[optB88-vdW//rev-vdW-DF2] CH2NCH2(ads) → CH2NCH(ads) + H(ads) on Si-terminated tetragonal MoSi2(112) (remark: the same calculation in rev-vdW-DF2 missed its lab check): activation barrier from the adsorbed reactant = 1.20 eV
[r²SCAN ΔSCF on r²SCAN+rVV10 geometries] bare MgO(100), surface Mg atom (bonded to 5 O, and to Cl of the adsorbate; 0.1 Å above the adsorbate-free surface's top heavy atom; one of 4 alike) beside intact adsorbed SiCl4, coverage 0.71 per nm² (remark: its lab check passed, but had no case like this; its calibration, in a metal, may not carry over; a bond of the surface opens): core-level Mg 2p3/2 binding energy (from the vacuum level of the adsorbate-free surface, calibrated to one measured line) = 54.02 eV
[DFT (r2SCAN)] substitutional nitrogen impurity (N_O) in amorphous InGaZnO4 prepared by melt quenching at 270 K/ps, O site originally coordinated by two Ga at 1.90 and 2.04 Å and two In at 2.12 and 2.30 Å (remark: a learned potential made the glass; not checked against measurements, and a related check on crystals missed; one site in one model): reaction energy of filling the O vacancy (negative if favourable) (from ½N2, charge 0 when empty and -1 when filled, Fermi level at the conduction band minimum) = 0.25 eV, reaction energy of filling the O vacancy (negative if favourable) (from ½N2, charge +2 when empty and -1 when filled, Fermi level at the conduction band minimum) = 1.65 eV
[DFT-LDA] Pca2₁ HfO2 with 6.25% Ce on the cation sites, (111) layer under equibiaxial strain of +2%, one Hf30Ce2O64 special quasi-random cell, domain-wall-free switching with interchange of spacer and polar sublayers (remark: the same calculation in r2SCAN+rVV10 missed its lab check; another path to the same state is lower; real films switch at far lower fields): intrinsic coercive field from the path's steepest slope (forward) = 17.6 MV/cm, intrinsic coercive field from the path's steepest slope (backward) = 17.6 MV/cm
[rev-vdW-DF2] single C dopant replacing a host atom 2.2 Å under the W(110) surface, C moves off-site on relaxation (remark: this method missed its lab check on pure metals): substitution energy (C taken from gaseous CH4 minus 2 H2, W returned to solid W) = 3.79 eV, segregation energy (from the like site 4.4 Å deep, negative if this site is favored) = -0.35 eV
[ωB97M-V//ωB97X-D3(BJ)] gaseous Bi(OH), name: hydroxobismuth: Bi 6p share of the orbital emptied by vertical ionization = 87 %, O 2p share of the orbital emptied by vertical ionization = 11 %, root-mean-square radius of the orbital emptied by vertical ionization = 1.8 Å
[LAK on r²SCAN geometries] gallium zinc oxide (amorphous, 1 Ga per 1 Zn), Ga atom (neighbours O at 1.84, 1.84, 1.85 and 1.95 Å; H at 1.96 Å; nearest metal Zn at 2.84 Å; 1.96 Å from the defect) at an O vacancy holding one H (charge 0; as H on metal; the missing O was bonded to 1 Ga and 2 Zn; nearest metals Ga at 1.6 Å, Zn at 1.7 Å, Zn at 2.3 Å, Ga at 3.2 Å and Ga at 3.4 Å) (remark: a learned potential made the glass; this form is never the stable one in HSE06): net s spin on the atom (in its PAW sphere) = -0.001 electrons, net p spin on the atom (in its PAW sphere) = 0.001 electrons, net d spin on the atom (in its PAW sphere) = 0.003 electrons
[r²SCAN+rVV10] a shorted capacitor of wurtzite AlN (0001) between Al(111) electrodes, 10 cation planes thick, fcc Al strained to fit the film, abrupt single-domain model (remark: not checked against measurements; an electrode reconstructed): out-of-plane zero-field polarization of the structure in the film's middle (counted from the layered hexagonal structure) = 135.4 μC/cm², electric displacement field in the film's middle = 135.5 μC/cm², out-of-plane strain in the film's middle (relative to the bulk at the same in-plane lattice) = 0.1 %
[PBE0-D3(BJ)//ωB97X-D3(BJ)] the gas-phase dissociative ionization e⁻ + PtCl2(CO) → PtCl2⁺ + CO + 2 e⁻ (remark: not checked against measurements): thermochemical threshold energy at 0 K = 12.14 eV
[r²SCAN+rVV10] AlMe2(OiPr) adsorbed on bare RuAl(110), molecularly adsorbed at 1.00 per nm² (remark: this method missed its lab check; counts from the monomer, though the vapour can be largely dimers; at best metastable, as a reacted form is lower in r2SCAN+rVV10): adsorption energy (negative if bound) = -2.82 eV
[r²SCAN on r²SCAN+rVV10 geometries] monoclinic HfO2 (-111) surface after fluorination (18.3 × 10¹⁴ F atoms/cm²), surface F atom (bonded to 2 Hf; 0.2 Å below the adsorbate-free surface's top heavy atom; one of 3 alike) beside intact adsorbed SiMe2(NMe2)2, adsorbed at an areal density of 0.76/nm² (remark: the surface is metastable, as it has a lower form; a bond of the surface opens): Bader charge of F (ground state) = -0.76 e, Bader charge of F (with the core hole, counting its charge) = -0.01 e, range of the initial-state F 1s shifts over the like atoms (highest less lowest) = 0.50 eV
[DFT (r2SCAN)] non-crystalline In–Ga–Zn oxide with [In]:[Ga]:[Zn] = 10:1:1, O atom (bonded to 4 In at 2.22 to 2.29 Å), no defects, quench #3 (remark: such values missed their lab check; a learned potential made the glass): quadrupole coupling C_Q of ¹⁷O = -2.77 MHz, field-gradient asymmetry η = 0.65
[DFT (r2SCAN)] wurtzite AlN co-doped with Mg (16.7% of cation sites) and Zr (16.7% of cation sites), (0001) thin film under +1% biaxial strain, one quasirandom Al32Mg8Zr8N48 supercell, monodomain state (remark: not checked against measurements): piezoelectric constant e33 = 2.61 C/m², piezoelectric constant e31 = -0.63 C/m², piezoelectric constant e15 = -0.22 C/m², piezoelectric constant e31,f of a clamped film = -2.09 C/m²
[r²SCAN+rVV10] InCp adsorbed on bare Cu(111), molecularly adsorbed at 1.14 per nm²: net Bader charge on the adsorbate = 0.34 e, work function change on adsorption = -0.82 eV
[DFT (PBEsol)] gadolinium-doped wurtzite AlN (25% of cation sites), zero stress, one Al36Gd12N48 special quasirandom structure (SQS) (remark: the same calculation in r2SCAN+rVV10 missed its lab check): optical permittivity perpendicular to c = 5.64, optical permittivity along c = 5.73
[scalar-relativistic MP2] single gas-phase pair of neutral Mn and W atoms, lowest-energy state found, with respect to the isolated atoms (remark: not checked against measurements; lacks spin-orbit coupling, which matters here; far from CCSD(T), as second order isn't enough): interaction energy (1.2 Å apart) = 32.48 eV, interaction energy (1.3 Å apart) = 12.53 eV, interaction energy (1.4 Å apart) = 0.366 eV, interaction energy (1.6 Å apart) = -7.421 eV, interaction energy (1.8 Å apart) = 1.838 eV
[HSE06 on r²SCAN geometries] amorphous In-Ga-Zn oxide (In:Ga:Zn = 3:1:2), O atom (bonded to 1 In, 1 Ga and 1 Zn; 3.45 Å from the defect) at interstitial H (charge +1; as a hydroxyl; nearest metals Zn at 2.4 Å, In at 2.5 Å, In at 2.7 Å, Ga at 3.0 Å and In at 3.0 Å) (remark: such values missed their lab check; a learned potential made the glass): quadrupole coupling C_Q of ¹⁷O = 5.38 MHz
[r²SCAN+rVV10] cubic AlSb, F_{i}: Bader charge of the F atom (defect charge +1) = -0.91 e, Bader charge of the F atom (defect charge -1) = -1.00 e
[DFT (r2SCAN)] gallium zinc oxide (amorphous, 1 Ga per 2 Zn), Zn atom (bonded to 4 O at 1.94 to 2.04 Å), no defects, quench #1 (remark: such values missed their lab check; a learned potential made the glass): quadrupole coupling C_Q of ⁶⁷Zn = 14.6 MHz, field-gradient asymmetry η = 0.59
[rev-vdW-DF2] reaction SiHCl(a) → SiCl(a) + H(a) on IrSi(011), Si termination, b < a < c axis convention (remark: the saddle has no imaginary mode on a rigid slab): Si-H distance in the transition state (breaking bond) = 2.36 Å, net Bader charge on the adsorbate in the transition state = 0.23 e, zero-point correction to the forward barrier = -0.04 eV
[DFT (PBEsol)] AlNi in Pm-3m, randomly located oxygen interstitial defects (O_i), 6.1 defects per 100 lattice sites (remark: not fully relaxed): density = 5.87 g/cm³, volume change from the perfect crystal with as many sites (uncertain by 0.5 points or more) = 6.0 %
[hybrid DFT (HSE06)] O vacancy with added 2 H near the interface of orthorhombic Hf0.5Zr0.5O2(100) on amorphous SiO2, d = 0.7 Å from interface 1, in the o-Hf0.5Zr0.5O2 region (remark: one site in one model; the passivant doesn't stay bonded at the defect; its depth differs with its charge; this method missed its lab check): isotropic Zr-91 hyperfine coupling of the atom with the most spin (charge state +3) = -194.4 MHz
[transition-state theory on rev-vdW-DF2//r²SCAN+rVV10] amorphous Al2O3 with 7.2×10¹⁴ OH/cm², MoCl5 adsorbed on a full inhibitor layer of pivalic acid (bound by tBuCOOH + OH* → C5H9O2* + H2O; 3.6 per nm²), less one molecule per cell,, 1.11 nm² surface unit cell (remark: not checked against measurements; one patch of a glass that a learned potential made; the slab has a lower form; with estimated vibrations): Arrhenius activation energy of molecular desorption (400 °C) = 0.56 eV, log10 of the rate constant of molecular desorption in s⁻¹ (250 °C) = 11.1, log10 of the rate constant of molecular desorption in s⁻¹ (400 °C) = 12.3, log10 of the rate constant of molecular desorption in s⁻¹ (550 °C) = 13.1
[transition-state theory on rev-vdW-DF2//r²SCAN+rVV10] amorphous SiO2 with 4.1×10¹⁴ OH/cm², bis(acetylacetonato)dicarbonylruthenium adsorbed on a full inhibitor layer of bis(dimethylamino)dimethylsilane (bound by SiMe2(NMe2)2 + H* → SiC4H12N* + C2H7N; 2.1 per nm²), less one molecule per cell,, lateral cell area 1.45 nm², under 10 Pa of gas (remark: not checked against measurements; one patch of a glass that a learned potential made; the reference layer relaxed to a lower form; the slab has a lower form; with estimated vibrations): log10 of the equilibrium fractional coverage by the intact molecule, ignoring reactions (250 °C) = -6.5